A slab cut parallel to the (110) plane of LiAg (~11 Å thick, outermost Li replaced by Y) was studied in r²SCAN, where its density of states N(E) averaged over approximately EF ± 0.2 eV equals 0.623 states/eV per atom.